First-principles data

[DFT (LDA)] CoPd3 (I4/mmm): net magnetic moment μ = 0.7 μB/atom; vs experiment: CoPd3 (phase not stated): saturation moment per atom = 0.84 μB
[BEEF-vdW] Cs2Ga3 (I4/mmm), (101)-oriented surface, slab thickness = 5.8 Å: E_vac − EF = 1.9 eV
[PET-OMat-S (machine-learned potential)] Mn5Co (P-62m), (10-10) surface, 11.1 Å film: surface energy σ = 2.7 J/m^2
[hybrid DFT (HSE06)] CuGe2P3 (Imm2), neutral P interstitial (P_i), supercell size: 30 atoms: DOS near EF (about ±0.4 eV) = 0.100 states/eV per atom
[r2SCAN+D3(BJ)] Cu3Au-type NbIr3, Zn dopant on a Nb site (Zn_Nb), 1/8 substitution: DOS near EF (about ±0.4 eV) = 0.476 states/eV per atom
[DFT (r2SCAN)] full-Heusler MnCo2Al, Ni dopant on a Mn site (Ni_Mn), 1/8 substitution: energy of substitution = 0.6 eV
[r2SCAN+rVV10] RbLi2InCl6 (R-3), (11-20) surface, 12.7 Å film: CBM depth below vacuum = 3.7 eV
[DFT (PBEsol)] ordered Hf0.5Ti1.5VSi2Ge (Pmm2): average volume per atom = 15 Å³/atom
[DFT (r2SCAN)] TiNbGe2Si2 (C2): DOS near EF (about ±0.2 eV) = 0.276 states/eV per atom
[hybrid DFT (HSE06)] Ta2VRu5 (Pbam): DOS near EF (about ±0.4 eV) = 0.310 states/eV per atom
[hybrid DFT (HSE06)] ordered Mg0.4Zn0.6S (Imm2): theoretical widest gap in the density of states around EF = 3.640 eV, theoretical energy of the lowest unoccupied state relative to the highest occupied state = 3.640 eV
[WC] ordered Sr0.8Ca0.2O (I4/m), (001)-oriented surface, slab thickness = 10.1 Å: ionization potential = 3.1 eV